DFT results

YScPd$_{4}$Sn$_{2}$ (space group R$\bar{3}$m), point defect In$_{Sn}$, 1/8 substitution
functional: DFT-PBEsol
substitution energy: 0.22 eV

IrCuAl$_{2}$ (space group Cmme), point defect Cd$_{Al}$ (12-fold site), 1/24 substitution
functional: DFT (LDA)
remark: doubtful: it includes the strain energy of another functional's geometry
substitution energy: 1.50 eV

InAl9Sb10 (space group P1), Sn substituting for Al (site 9 of 9), 1 in 18
functional: SCAN+rVV10
remark: doubtful: the cell isn't fully relaxed
substitution energy: 1.23 eV

HfTa$_{3}$C$_{2}$As$_{2}$ (space group P3m1), point defect Sn$_{As}$ (next to 3 Hf and 3 Ta), 1/8 substitution
functional: TM
remark: doubtful: the cell isn't fully relaxed
substitution energy: 1.75 eV

ordered CdS$_{0.2}$Te$_{0.8}$ (space group Cm), point defect Se$_{Te}$ (site 4 of 4), 1/12 substitution
functional: hybrid DFT (HSE06)
remark: doubtful: it includes the strain energy of another functional's geometry
substitution energy: -0.32 eV

ordered HgGeP1.5As0.5 (space group C2), silicon substituting for phosphorus (Si_P) (site 2 of 2), 1 in 12
functional: hybrid DFT (HSE06)
remark: doubtful: it includes the strain energy of another functional's geometry
substitution energy: 1.25 eV

BaPt$_{4}$B$_{4}$ (space group I4/m), point defect C$_{B}$, 1/12 substitution
functional: DFT-PBEsol
substitution energy: 2.43 eV

CoNi3Ge2Si2 (space group Amm2), Al substituting for Co, 1 in 4
functional: DFT-PBEsol
substitution energy: 1.79 eV

L12 Mn3Ge (space group Pm-3m), Sn substituting for Mn, 1 in 24
functional: DFT-PBEsol
substitution energy: 1.09 eV

AlB2-type TiB2 (space group P6/mmm), As substituting for Ti, 1 in 8
functional: DFT (r2SCAN)
substitution energy: 8.08 eV

ordered ZnS$_{0.5}$Se$_{0.375}$Te$_{0.125}$ (space group P3m1), point defect Br$_{S}$ (site 3 of 4), 1/12 substitution
functional: DFT (r2SCAN)
substitution energy: 1.95 eV

Y8Ge5Te (space group I-4), Bi substituting for Ge (site 1 of 2), 1 in 10
functional: hybrid DFT (HSE06)
substitution energy: 0.33 eV

CdAlSbSe (space group R3m), point defect Sn$_{Sb}$, 1/16 substitution
functional: DFT (r2SCAN)
substitution energy: 1.60 eV

AgGa$_{6}$Sn (space group P4/mmm), point defect Au$_{Ag}$, 1/4 substitution
functional: OFR2
remark: doubtful: it includes the strain energy of another functional's geometry
substitution energy: -0.30 eV

La$_{2}$Cr$_{2}$C$_{3}$ (space group C2/m), point defect Mo$_{Cr}$, 1/8 substitution
functional: mBEEF
remark: doubtful: it includes the strain energy of another functional's geometry
substitution energy: -0.21 eV

V$_{6}$MnCo (space group P4/mmm), point defect Ga$_{Co}$, 1/4 substitution
functional: MACE-MPA-0 (machine-learned potential)
substitution energy: 0.16 eV

BaAuGe (space group P2$_{1}$3), point defect Cd$_{Au}$, 1/8 substitution
functional: PET-OMat-S (machine-learned potential)
substitution energy: 0.80 eV

Pt$_{3}$In$_{2}$ (space group P6$_{3}$/mmc), point defect Ag$_{Pt}$, 1/24 substitution
functional: PET-OMat-S (machine-learned potential)
substitution energy: 0.72 eV

Pt4S4SeTe3 (space group Cm), Br substituting for S (site 1 of 3), 1 in 12
functional: DFT (LDA)
remark: doubtful: it includes the strain energy of another functional's geometry
substitution energy: 0.47 eV

europium hydride bromide (space group P4/nmm), point defect S$_{Br}$, 1/8 substitution
functional: DFT (r2SCAN)
substitution energy: 0.19 eV

chalcopyrite copper aluminium ditelluride, point defect Mo$_{Al}$, 1/8 substitution
functional: hybrid DFT (HSE06)
remark: doubtful: it includes the strain energy of another functional's geometry
substitution energy: 3.09 eV

CsRbTe$_{3}$ (space group Cc), point defect As$_{Te}$ (5-fold site), 1/18 substitution
functional: DFT (r2SCAN)
remark: doubtful: it includes the strain energy of another functional's geometry
substitution energy: 0.62 eV

Zr$_{2}$NbSe$_{6}$, point defect As$_{Se}$ (next to 1 Nb and 2 Zr) in a sheet, 1/18 substitution
functional: DFT-PBEsol
substitution energy: 1.35 eV

TaWS$_{3}$Se (space group P1), point defect P$_{Se}$ (next to 2 Ta and 1 W), 1/4 substitution
functional: rVV10
substitution energy: 1.35 eV